First-principles data

Formula & Symmetry & System & Functional & Result \\
\hline
Ca3Ag2Zn7 & C2/m & neutral Ca vacancy (20-fold site), 36-atom cell & r²SCAN+D4 & average DOS within approximately ±0.4 eV of the Fermi level 0.424 states/eV per atom \\
MgTi2Pd4Zn & R-3m & neutral Pd-on-Mg antisite, 32-atom cell & HSE06 & average DOS within approximately ±0.4 eV of the Fermi level 0.613 states/eV per atom \\
NbTi$_3$Zr$_2$N$_6$ & No. 156 & neutral Nb-on-Ti antisite (site 3 of 3), 48-atom cell & PBEsol & average DOS within approximately ±0.4 eV of the Fermi level 0.389 states/eV per atom \\
ZnIrMg & No. 12 & neutral Ir-on-Mg antisite, 36-atom cell & HSE06 & average DOS within approximately ±0.4 eV of the Fermi level 0.387 states/eV per atom \\
Sn$_4$Cu$_2$Ni & No. 166 & Fe substitutional on Cu, 1 in 8 & r2SCAN & average DOS within approximately ±0.4 eV of the Fermi level 0.393 states/eV per atom; spin polarization near E$_F$ -3.35 %; total magnetization of the cell 2.686 μ_B; largest local spin magnetic moment μ$_{spin}$ 2.612 μ_B \\
IrLaSiP & No. 129 & neutral P vacancy, 32-atom cell & HSE06 & average DOS within approximately ±0.4 eV of the Fermi level 0.289 states/eV per atom \\
Ti$_3$ZrHf$_2$N$_6$ & No. 8 & Bi substitutional on Ti (site 3 of 3), 16.7% Bi & optPBE-vdW & average DOS within approximately ±0.4 eV of the Fermi level 0.392 states/eV per atom \\
Ta3Ir4Al & P4/mmm & - & optB86b-vdW & average DOS within approximately ±0.4 eV of the Fermi level 0.620 states/eV per atom \\
NdPd3S4 & Pm-3n & neutral Nd vacancy, 32-atom cell & PBEsol & average DOS within approximately ±0.4 eV of the Fermi level 0.605 states/eV per atom; spin polarization near E$_F$ 64.50 %; total magnetization of the cell 9.018 μ_B; largest local spin magnetic moment μ$_{spin}$ 3.028 μ_B \\
MoNb$_5$C$_3$N$_3$ & No. 156 & neutral Nb vacancy (site 1 of 5), 48-atom cell & PBEsol & average DOS within approximately ±0.4 eV of the Fermi level 0.342 states/eV per atom \\
Nb3C2 & P4/mbm & - & PBEsol & average DOS within approximately ±0.4 eV of the Fermi level 0.446 states/eV per atom; Voigt–Reuss–Hill shear modulus 154.1 GPa; aggregate Young's modulus Y (VRH) 390.2 GPa; C$_{11}$ 487.8 GPa; C$_{12}$ 185.0 GPa; C$_{13}$ 174.0 GPa \\
Mg2Ni3B & R-3m & Pt substituting for Ni, 1 in 12 & PBEsol & average DOS within approximately ±0.4 eV of the Fermi level 0.461 states/eV per atom \\